Calculations on the vapor-phase conversion of Mo(C6H6)(CO)2 into MoH(C6H6)(CH3O)(CO)2 via CH3OH oxidative addition with ωB97X-D3(BJ) (remark: the path may end in a higher isomer of the product) yield an interatomic distance of the former O–H bond in the product of 3.53 Å, a MBO(O···H) for the cleaved bond in the product of 0.00, a length of the newly formed Mo–O bond in the product of 2.05 Å, a BO_Mayer(Mo–O) of the new bond in the product of 0.82, a length of the newly formed Mo–H bond in the product of 1.71 Å and a BO_Mayer(Mo–H) of the new bond in the product of 0.80.